a 2-atom Cu cluster on bare Si(100), with buckled dimers (p(2×2)), unreacted with the surface by HSE06+D3(BJ)//r2SCAN+rVV10 (remark: the same calculation in r2SCAN+rVV10 missed its lab check; may include a change of the surface itself; an atom lies within the surface; the program warned about an electronic state) => energy of the heaped or upright form less the flat-lying form 0.30 eV
a 6-atom Ir cluster on α-cristobalite SiO2(101) with 4.9 NH2 per nm², unreacted with the surface by rev-vdW-DF2 (remark: the same calculation in r2SCAN+rVV10 missed its lab check; may include a change of the surface itself; the program warned about an electronic state; the surface is metastable, as it has a lower form) => energy of the heaped or upright form less the flat-lying form -1.91 eV
4-atom Mg cluster on the Cu(111) surface, adsorption only, no surface reaction by r2SCAN+rVV10 (remark: this method missed its lab check) => energy of the heaped or upright form less the flat-lying form 1.02 eV
Ir_6 cluster supported on a MoS$_{2}$ monolayer, adsorption only, no surface reaction by PBEsol (remark: the same calculation in r2SCAN+rVV10 missed its lab check) => energy of the heaped or upright form less the flat-lying form -0.45 eV
3-atom ruthenium nucleus on the clean α-MoO$_{3}$(010) surface, adsorption only, no surface reaction by rev-vdW-DF2 (remark: the same calculation in r2SCAN+rVV10 missed its lab check; an atom lies within the surface) => energy of the heaped or upright form less the flat-lying form 0.65 eV
adsorbed magnesium cluster of 3 atoms on graphene, adsorption only, no surface reaction by PBEsol (remark: the same calculation in r2SCAN+rVV10 missed its lab check; the heaped form may be barely stable, or a saddle) => energy of the heaped or upright form less the flat-lying form 0.03 eV
supported Pt_2 cluster on bare AlN(10-10), adsorption only, no surface reaction by r2SCAN+rVV10 (remark: this method missed its lab check) => energy of the heaped or upright form less the flat-lying form 1.86 eV
Mn_6 cluster supported on a WS$_{2}$ monolayer, adsorption only, no surface reaction by r2SCAN+rVV10 (remark: this method missed its lab check; the flat form isn't level) => energy of the heaped or upright form less the flat-lying form -0.93 eV
6-atom Ti cluster on bare TiN(111), ending in Ti, adsorption only, no surface reaction by RPBE (remark: the same calculation in r2SCAN+rVV10 missed its lab check; a larger cell may hold a lower, longer shape; the slab's magnetism may be an artefact) => energy of the heaped or upright form less the flat-lying form 0.84 eV
Mo2 adsorbed on the fluorinated α-Al$_{2}$O$_{3}$(0001) surface with 15.3 bridging F atoms per nm², adsorption only, no surface reaction by PBEsol (remark: the same calculation in r2SCAN+rVV10 missed its lab check) => energy of the heaped or upright form less the flat-lying form 0.00 eV
Ti_2 cluster supported on a WSe$_{2}$ monolayer, adsorption only, no surface reaction by PBEsol (remark: the same calculation in r2SCAN+rVV10 missed its lab check) => energy of the heaped or upright form less the flat-lying form 1.21 eV
a 6-atom W cluster on monolayer MoTe2, unreacted with the surface by HSE06+D3(BJ)//r2SCAN+rVV10 (remark: the same calculation in r2SCAN+rVV10 missed its lab check; rests on an intact structure that is metastable against reacting with the surface; the program warned about an electronic state) => energy of the heaped or upright form less the flat-lying form -2.43 eV
6-atom aluminum cluster on the (111) surface of aluminum, adsorption only, no surface reaction by r2SCAN+rVV10 (remark: this method missed its lab check; a larger cell may hold a lower, longer shape) => energy of the heaped or upright form less the flat-lying form 0.57 eV
supported Cu_6 cluster on bare RuAl(110), adsorption only, no surface reaction by r2SCAN+rVV10 (remark: this method missed its lab check; the program warned about an electronic state; the slab's magnetism may be an artefact) => energy of the heaped or upright form less the flat-lying form 0.74 eV
supported Co_4 cluster on bare MgO(100), adsorption only, no surface reaction by HSE06+D3(BJ)//r2SCAN+rVV10 (remark: the same calculation in r2SCAN+rVV10 missed its lab check; the program warned about an electronic state; the flat form isn't level) => energy of the heaped or upright form less the flat-lying form -0.21 eV
Sn_2 on clean Ta-terminated θ-TaN(0001), adsorption only, no surface reaction by PBEsol (remark: the same calculation in r2SCAN+rVV10 missed its lab check) => energy of the heaped or upright form less the flat-lying form 2.99 eV
a 5-atom Rh cluster on Mo(110), unreacted with the surface by r2SCAN+rVV10 (remark: this method missed its lab check) => energy of the heaped or upright form less the flat-lying form 2.73 eV
3-atom Rh nanocluster on the clean (10-10) face of wurtzite-type ZnO, adsorption only, no surface reaction by rev-vdW-DF2 (remark: the same calculation in r2SCAN+rVV10 missed its lab check) => energy of the heaped or upright form less the flat-lying form 0.88 eV
a 4-atom Co cluster on monolayer 1T-HfS2, unreacted with the surface by HSE06+D3(BJ)//r2SCAN+rVV10 (remark: the same calculation in r2SCAN+rVV10 missed its lab check; the program warned about an electronic state; the flat form isn't level) => energy of the heaped or upright form less the flat-lying form -0.23 eV
supported Ru_2 cluster on bare TaC(100), adsorption only, no surface reaction by RPBE (remark: the same calculation in r2SCAN+rVV10 missed its lab check) => energy of the heaped or upright form less the flat-lying form 3.06 eV
4-atom Al cluster on the Ir(111) surface, adsorption only, no surface reaction by RPBE (remark: the same calculation in r2SCAN+rVV10 missed its lab check) => energy of the heaped or upright form less the flat-lying form 1.39 eV
supported In_3 cluster on Ru(0001) with a quarter-monolayer (2×2) adlayer of hcp-site O, adsorption only, no surface reaction by PBEsol (remark: the same calculation in r2SCAN+rVV10 missed its lab check; the heaped form may be barely stable, or a saddle) => energy of the heaped or upright form less the flat-lying form 1.26 eV
a 3-atom Ni cluster on bare GaN(10-10), unreacted with the surface by r2SCAN+rVV10 (remark: this method missed its lab check) => energy of the heaped or upright form less the flat-lying form 0.80 eV
supported Mo_3 cluster on 1L PtSe$_{2}$ (1T polytype), adsorption only, no surface reaction by r2SCAN+rVV10 (remark: this method missed its lab check; rests on an intact structure that is metastable against reacting with the surface; a lower structure may have been missed; the flat form isn't level) => energy of the heaped or upright form less the flat-lying form 0.61 eV
Ta_5 on tetragonal W$_{2}$N (β-Mo$_{2}$N type), clean (001) surface, adsorption only, no surface reaction by RPBE (remark: the same calculation in r2SCAN+rVV10 missed its lab check; rests on an intact structure that is metastable against reacting with the surface; the surface is metastable, as it has a lower form) => energy of the heaped or upright form less the flat-lying form 0.08 eV
4-atom W cluster on clean beta-phase Si$_{3}$N$_{4}$(0001), adsorption only, no surface reaction by r2SCAN+rVV10 (remark: this method missed its lab check; the surface is metastable, as it has a lower form; the flat form isn't level) => energy of the heaped or upright form less the flat-lying form -0.48 eV
Au_6 on clean Ge(100)-p(2×2) with buckled dimers, adsorption only, no surface reaction by r2SCAN+rVV10 (remark: this method missed its lab check; rests on an intact structure that is metastable against reacting with the surface) => energy of the heaped or upright form less the flat-lying form 0.75 eV
supported Al_6 cluster on bare ZrN(100), adsorption only, no surface reaction by RPBE (remark: the same calculation in r2SCAN+rVV10 missed its lab check) => energy of the heaped or upright form less the flat-lying form 0.35 eV
4-atom Au cluster on the Rh(111) surface, adsorption only, no surface reaction by RPBE (remark: the same calculation in r2SCAN+rVV10 missed its lab check; a larger cell may hold a lower, longer shape) => energy of the heaped or upright form less the flat-lying form 0.31 eV